Calculated properties

baddeleyite-type HfO₂, nitrogen-on-oxygen substitution neighboring a nitrogen-on-oxygen substitution (NO–NO), O sites with 3 Hf ligands, mean bond length 2.08 Å, and 3 Hf ligands, mean bond length 2.08 Å, net spin moment 1 μB when the charge is +3 and 2 μB when it is +2, metastable geometry at charge +3
functional: HISS
remark: it has rearranged away from the named sites; the spin is unsure; such values missed their lab check
emission linewidth at 0 K for electron capture by the +3 charge state: 0.61 eV

beta-Ga₂O₃ (space group C2/m, monoclinic), hafnium-on-gallium substitution neighboring a vacant gallium site (HfGa–VGa), Ga sites with 4 O ligands, mean bond length 1.84 Å, and 4 O ligands, mean bond length 1.84 Å, net spin moment 1 μB when the charge is -1 and 0 μB when it is -2, metastable geometry at charge -1
functional: DD-r2SCAN
remark: it has rearranged away from the named sites; one charge is never the lowest (negative U); the host also self-traps holes; such values missed their lab check
full width at half maximum of the emission band at 0 K for hole capture at charge -2: 0.56 eV

α-Al₂O₃, scandium-on-aluminum substitution (ScAl), net magnetization 0 μB (q = 0), 1 μB (q = -1)
functional: HISS
remark: such values missed their lab check
full width at half maximum of the emission band at 0 K for hole capture at charge -1: 0.77 eV

BN (space group F-43m), B on N's site, net spin 1 μB at charge -1 and 0 μB at charge -2
functional: DFT (r2SCAN)
remark: such values missed their lab check
emission linewidth at 0 K for electron capture by the -1 charge state: 0.73 eV

Si, antimony substitutional neighboring carbon at an interstitial site (Sb(Si)–Cᵢ), net magnetization 0 μB (q = +1), 1 μB (q = 0)
functional: HISS
remark: such values missed their lab check
emission linewidth at 0 K for electron capture by the +1 charge state: 0.06 eV
full width at half maximum of the emission band at 0 K for hole capture at charge 0: 0.16 eV

C (space group Fd3̄m, cubic), beryllium substitutional neighboring hydrogen at an interstitial site (Be(C)–Hᵢ), net magnetization 1 μB (q = 0), 0 μB (q = -1)
functional: DD-r2SCAN
remark: such values missed their lab check
emission linewidth at 0 K for electron capture by the 0 charge state: 0.51 eV
full width at half maximum of the emission band at 0 K for hole capture at charge -1: 0.38 eV

alpha-quartz SiO₂ (space group P3₂21, trigonal), technetium-on-silicon substitution (TcSi), net magnetization 4 μB (q = -1), 3 μB (q = -2)
functional: HISS
remark: such values missed their lab check
full width at half maximum of the emission band at 0 K for hole capture at charge -2: 0.57 eV

HfZrO4 (space group Pc), vacancy of Hf, net spin 1 μB at charge -3 and 0 μB at charge -4
functional: hybrid DFT (HSE06)
remark: one charge is never the lowest (negative U); such values missed their lab check
emission linewidth at 0 K for electron capture by the -3 charge state: 0.61 eV

tetragonal SrTiO3 (space group I4/mcm), Os on Ti's site, net spin 3 μB at charge +1 and 2 μB at charge 0
functional: HISS
remark: depends on the cell's size; may include a distortion of the host itself; such values missed their lab check
full width at half maximum of the emission band at 0 K for hole capture at charge 0: 0.59 eV

hexagonal La2O3 (space group P-3m1), C on O's site, net spin 1 μB at charge -1 and 0 μB at charge -2
functional: HISS
remark: such values missed their lab check
emission linewidth at 0 K for electron capture by the -1 charge state: 0.42 eV

rutile GeO₂ (space group P4₂/mnm, tetragonal), nitrogen-on-oxygen substitution (NO), total spin moment of 0 μB in the +5 charge state and 1 μB in the +4 charge state, with a metastable structure in the +5 charge state
functional: HISS
remark: it has rearranged away from the named sites; the same atoms are lower as another defect; an unsure charge correction; such values missed their lab check
emission linewidth at 0 K for electron capture by the +5 charge state: 0.69 eV

zinc blende ZnS (space group F4̄3m, cubic), chromium-on-zinc substitution (CrZn), net magnetization 3 μB (q = +1), 4 μB (q = 0)
functional: hybrid DFT (HSE06)
remark: such values missed their lab check
emission linewidth at 0 K for electron capture by the +1 charge state: 0.26 eV
full width at half maximum of the emission band at 0 K for hole capture at charge 0: 0.25 eV

monoclinic ZrO2 (space group P21/c), interstitial C, net spin 1 μB at charge -3 and 0 μB at charge -4, in a metastable form at charge -3
functional: DD-r2SCAN
remark: one charge is never the lowest (negative U); the same atoms are lower as another defect; such values missed their lab check
emission linewidth at 0 K for electron capture by the -3 charge state: 0.43 eV

AlN, gallium-on-aluminum substitution neighboring a vacant nitrogen site (GaAl–VN), total spin moment of 0 μB in the -1 charge state and 1 μB in the -2 charge state, with a metastable structure in the -1 charge state
functional: DD-r2SCAN
remark: a lower electronic state was found; such values missed their lab check
full width at half maximum of the emission band at 0 K for hole capture at charge -2: 0.47 eV

4H-SiC, aluminum-on-silicon substitution neighboring a vacant silicon site (AlSi–VSi), Si(h) and Si(k) sites, total magnetization 2 μ_B (q = -1) and 3 μ_B (q = -2)
functional: DFT (r2SCAN)
remark: the same atoms are lower as another defect; the spin is unsure; may be a broken-symmetry spin state; the pair isn't bound at some charges; such values missed their lab check
emission linewidth at 0 K for electron capture by the -1 charge state: 0.31 eV
full width at half maximum of the emission band at 0 K for hole capture at charge -2: 0.31 eV

β-Si₃N₄ (space group P6₃/m, hexagonal), titanium-on-silicon substitution neighboring a vacant nitrogen site (TiSi–VN), at the N site with 3 Si neighbors (average distance 1.73 Å), spin moment 0 μB in the +3 charge state and 1 μB in the +2 charge state, with the +3 charge state in a metastable structure
functional: DD-r2SCAN
remark: one charge is never the lowest (negative U); such values missed their lab check
emission linewidth at 0 K for electron capture by the +3 charge state: 0.44 eV